Task: estimate the DFT (LDA) result for a 2D sheet of LaFI2.
Answer: E_vac − E_VBM 6.67 eV

Task: estimate the DFT-HSE06 result for a (100) slab of CrPd8 (space group I4/mmm, tetragonal) (8.2 Å thick film) (remark: not the ground state).
Answer: net spin moment 0.17 μ_B/atom

Q: What does DFT-PBEsol give for MgPb6S7 (space group C2/m, monoclinic)?
A: The lowest Γ-point phonon frequency excluding acoustic modes (imaginary reported as negative) is -98.28 cm⁻¹.

Q: What does DFT-PBEsol give for neutral Si_{i} in Hf2RuSi2 (space group P4/mbm, tetragonal) (30-atom simulation cell, with respect to the elemental phases)?
A: The formation enthalpy is 1.00 eV.

Task: estimate the DFT-HSE06 result for a (100) slab of Si2CSn (space group Fmm2, orthorhombic) (16.5 Å thick film).
Answer: calculated band-gap energy 1.21 eV

Q: What does DFT-r2SCAN give for a (110) slab of MgCu2SiS2Se2 (space group Fmm2, orthorhombic) (8.3 Å thick film)?
A: The average nearest-neighbor distance ⟨dNN⟩ is 2.247 Å, the separation of the film's two opposite outermost atomic planes is 8.129 Å and the minimum nearest-neighbour distance is 2.036 Å.

Q: What does DFT-r2SCAN give for Si substituting for Ga in ScGaAl2N4 (space group Cmmm) (1 in 4)?
A: The lattice constant a is 5.955 Å, the unit-cell parameter b is 8.374 Å, the unit-cell edge length c is 2.968 Å, the ⟨d⟩ from the doped site to its 6 NNs is 1.937 Å and the relative variation of the volume per atom is -1.758 %.

Task: estimate the DFT-r2SCAN result for Te_{P} in CsMg4PAs2 (space group P4/mmm, tetragonal) (1 out of 4).
Answer: calculated largest gap near EF 1.476 eV and calculated HOMO-LUMO gap 0.000 eV